unsupported 4-cation-layer (011) slab cleaved from ferroelectric o-ZrO2 (Pca21), polarization along c, per 38 Å² cell: 3 H2O on each side, 1 H⁺ removed from the positive side and added to the negative side by LDA on r2SCAN+rVV10 geometries (remark: not checked against measurements; some molecules are loosely bound and turn easily; sensitive to the arrangement of H) => electron potential energy in vacuum outside the positive polar surface minus that outside the negative one -0.06 eV
unsupported 8-cation-layer (011) slab cleaved from ferroelectric o-Hf0.5Zr0.5O2 (Pca21), polar along c, Hf and Zr ordered in alternate layers, positive face carrying 1 extra OH⁻ and negative face 1 extra H⁺ per 37 Å² by r2SCAN+rVV10 (remark: not checked against measurements; sensitive to the arrangement of H) => electron potential energy in vacuum outside the positive polar surface minus that outside the negative one 1.24 eV
unsupported 12-cation-layer (011) slab cleaved from ferroelectric o-HfO2 (Pca21), polar c axis, bare surfaces by r2SCAN on r2SCAN+rVV10 geometries (remark: not checked against measurements; it may have no barrier to the lower form; only metastable) => electron potential energy in vacuum outside the positive polar surface minus that outside the negative one -3.03 eV